Calculated properties

When holes in lithium hydrogen tartrate (P2_1) is calculated with r2SCAN with spin–orbit coupling (remark: The holes are so heavy that they may hop rather than move in bands, which the calculation assumes), the Seebeck coefficient α for a doping density of 1e+18/cm³ at 900 K is 838 μV K⁻¹, the Seebeck coefficient α for a doping density of 1e+19/cm³ at 900 K is 640 μV K⁻¹, the Seebeck coefficient α for a doping density of 1e+20/cm³ at 900 K is 441 μV K⁻¹ and the Seebeck coefficient α for a doping density of 1e+21/cm³ at 900 K is 239 μV K⁻¹.
We ran r2SCAN with spin–orbit coupling on electrons in lead hexafluorozirconate (Cmme) and found that its Seebeck coefficient α for a doping density of 1e+18/cm³ at 900 K is -791 μV K⁻¹, its Seebeck coefficient α for a doping density of 1e+19/cm³ at 900 K is -592 μV K⁻¹, its Seebeck coefficient α for a doping density of 1e+20/cm³ at 900 K is -394 μV K⁻¹ and its Seebeck coefficient α for a doping density of 1e+21/cm³ at 900 K is -192 μV K⁻¹.
When electrons in monoclinic silicon arsenide (C2/m) is calculated with r2SCAN with spin–orbit coupling (remark: The undoped crystal's own electrons and holes change the coefficient by 10 μV/K or more up to 10¹⁸ per cm³ at 900 K, and the second set's often at heavier doping and lower temperature too. Those values hang on the gap, and on giving electrons and holes the same relaxation time. r2SCAN usually makes a gap too narrow. HSE06 gives these bands a gap of 1.51 eV), the Seebeck coefficient α for a doping density of 1e+18/cm³ at 900 K is -690 μV K⁻¹, the Seebeck coefficient α for a doping density of 1e+19/cm³ at 900 K is -503 μV K⁻¹, the Seebeck coefficient α for a doping density of 1e+20/cm³ at 900 K is -312 μV K⁻¹ and the Seebeck coefficient α for a doping density of 1e+21/cm³ at 900 K is -146 μV K⁻¹.
When holes in Ga6Sr5O14 (P2_1/c) is calculated with HSE06 with spin–orbit coupling (remark: The holes are so heavy that they may hop rather than move in bands, which the calculation assumes), the Seebeck coefficient α for a doping density of 1e+18/cm³ at 900 K is 804 μV K⁻¹, the Seebeck coefficient α for a doping density of 1e+19/cm³ at 900 K is 605 μV K⁻¹, the Seebeck coefficient α for a doping density of 1e+20/cm³ at 900 K is 407 μV K⁻¹ and the Seebeck coefficient α for a doping density of 1e+21/cm³ at 900 K is 208 μV K⁻¹.